formula & space group & case & method & remark & result & experimental value \\
\hline
Ni3C & P6322 & - & hybrid DFT (HSE06) & - & density of states within about 0.2 eV of the Fermi energy 0.382 states/eV per atom & - \\
ordered AlP$_{0.875}$As$_{0.125}$ & Fmm2 & - & DFT (r2SCAN) & - & m$_h$* (harmonic average over directions) 0.355 mₑ; Voigt–Reuss–Hill shear modulus 51.29 GPa; E$_{VRH}$ 129.1 GPa; Poisson's ratio ν$_H$ in the Hill approximation 0.259; estimated Vickers hardness (empirical correlation) 7.745 GPa & - \\
NiCuCo$_4$Ti$_2$ & P4/mmm & external pressure of 10 GPa & DFT (PBEsol) & - & net spin moment 0.26 μB/atom & - \\
YFeCd5 & P4/mmm & on the lattice of YFeIn5 & DFT (PBEsol) & - & net spin moment 0.00 μB/atom & - \\
GaAg$_2$ScS$_4$ & C2 & C2 ordering & DFT (PBEsol) & - & ΔE relative to the I-4 configuration 1.748 meV atom⁻¹ & - \\
PbCa$_4$SeI$_2$ & P2/m & - & SevenNet-0 (machine-learned potential) & doubtful: it relaxed to a cell whose proportions differ from the given one's by over 8% & formation enthalpy -1.28 eV atom⁻¹ & - \\
C$_2$N$_2$O$_6$S$_2$ & C2/c & external pressure of 1.5 GPa & HSE06+D3(BJ) & doubtful & effective mass of electrons 3.80 mₑ & - \\
greenockite (CdS) & - & under uniaxial strain of -0.5% in the [1-100] direction & rSCAN & - & m$_h$* (harmonic average over directions) 0.409 mₑ & unstrained CdS (P63mc): hole mass = 0.8 m_e (density-of-states) \\
HfBi & P63/mmc & - & DFT (PBEsol) & - & volume 25.5 Å^3/atom & - \\
InCs$_2$H$_5$ & P4/mmm & under uniaxial strain of -1% in the [110] direction & hybrid DFT (HSE06) & - & effective mass of electrons 0.41 mₑ & - \\
NiCaF$_6$ & R-3 & +3.6% biaxial (11-20) strain at constant perpendicular cell length & MACE-MPA-0 (machine-learned potential) & - & ΔE vs. the undeformed cell 5.453 meV atom⁻¹; direction-averaged in-plane stress σ$_{ip}$ (positive for tension) 1.621 GPa & - \\
HfCaO$_3$ & R-3 & - & DFT (PBEsol) & doubtful & m$_h$* (harmonic average over directions) 2.084 mₑ & - \\
NiMnYP$_2$ & I-4m2 & - & DFT (PBEsol) & - & volume 13.7 Å^3/atom & - \\
CuRu$_2$Ti$_3$ & P4/mmm & under uniaxial strain of +0.8% in the [001] direction & DFT (r2SCAN) & - & average strain perpendicular to the loading direction -0.224 % & - \\
BN & Fmm2 & applied [100]–[010] shear of +4.5% & GFN1-xTB (tight binding) & - & effective mass of electrons 0.93 mₑ & - \\
Ni & Im-3m & - & PBEsol+SOC & - & net spin moment 0.50 μB/atom & Ni (bcc, Im-3m): saturation moment per atom = 0.52 μB (film, grown on GaAs(100), thickness up to 3.5 nm) \\